DFT results

| Compound | Symmetry | System | Theory | Cu–N distance to the 3 nearest N neighbors [Å] | Radial force constant k_r between Cu and each of its 3 nearest N neighbours [eV/Å²] | Cu–Ga distance to the 6 nearest Ga neighbors [Å] | Radial force constant k_r between Cu and each of its 6 nearest Ga neighbours [eV/Å²] |
|---|---|---|---|---|---|---|---|
| wurtzite GaN | P6_3mc, No. 186 | Cu_i defect, charge state +1 | hybrid DFT (HSE06) | 2.00 | 6.6 | 2.38 | 5.4 |